Relaxed structures from a DFT study of a free-standing (101) film of 8 cation layers cut from polar orthorhombic (Pca21) Hf0.5Zr0.5O2; polar axis c, Hf and Zr in alternate planes, with 1 × (Cl⁻ added on the positive face and H⁺ added on the negative face) per 37 Å² cell

They can include metastable forms, forms that only their symmetry keeps from distorting, and reference structures, such as a clean host or a free molecule. Many lattices were held, and may come from another functional. Learned potentials proposed many of the starting structures, and made any amorphous part.

A film (1 Cl, 1 H, 8 Hf, 32 O and 8 Zr atoms), relaxed in r2SCAN+rVV10:
50
Lattice="5.0387 0 0 0 7.3042 0 0 0 31.1" pbc="T T F"
Cl 0.141 0.473 7.01
O 2.651 5.748 8.675
O 2.332 2.134 8.799
Zr 1.423 4.064 8.864
Hf 1.525 0.187 8.962
O 4.583 3.588 9.099
O 0.422 5.957 9.723
O 0.444 1.203 10.513
Zr 3.737 2.243 10.451
O 2.839 0.182 10.602
O 2.243 3.927 10.644
Hf 3.743 5.55 10.644
O 4.617 3.944 11.652
Zr 1.381 0.289 12.264
O 2.755 2.048 12.352
O 2.325 5.611 12.433
O 4.669 6.582 12.379
Hf 1.359 3.701 12.6
O 0.396 1.958 13.269
Zr 3.723 5.709 14.061
O 2.338 0.166 14.169
O 0.428 4.666 14.248
Hf 3.712 1.789 14.325
O 2.754 3.687 14.296
O 4.711 0.075 15.079
O 4.705 2.697 16.003
Zr 1.381 3.807 15.952
O 2.768 5.611 15.993
O 2.347 1.784 16.106
Hf 1.377 7.217 16.154
O 0.4 5.49 16.895
Zr 3.726 1.932 17.728
O 2.388 3.727 17.779
O 0.424 0.79 17.873
Hf 3.735 5.325 17.933
O 2.812 7.229 17.968
O 4.733 3.559 18.631
Zr 1.442 0.078 19.588
O 2.672 1.937 19.624
O 2.273 5.338 19.7
O 4.786 6.087 19.723
Hf 1.257 3.452 19.908
O 0.358 1.549 20.542
Zr 3.578 5.408 21.231
O 2.838 0.034 21.433
O 4.951 3.916 21.416
Hf 3.744 2.018 21.577
O 2.494 3.657 21.642
O 4.174 1.627 23.443
H 4.776 1.991 24.09
